a-InGaZnO₄ at a low density of 5.53 g/cm³, O vacancy (charge +1; the missing O was bonded to 1 In, 1 Ga and 1 Zn; nearest metals Ga at 1.9 Å, In at 2.1 Å, Zn at 2.7 Å, Zn at 2.8 Å and Zn at 3.4 Å)
functional: r²SCAN
remark: not checked against measurements; a learned potential made the glass; it may ionize in a larger cell; this form is never the stable one in HSE06
standard deviation of the complete electron paramagnetic resonance line shape from hyperfine coupling to indium, gallium and hydrogen nuclei: 106.0 mT
rms width of the whole ESR spectrum from In, Ga and H hyperfine coupling with the dominant nucleus omitted: 43.0 mT
PR_spin (fraction of cell, ≈170 atoms): 0.063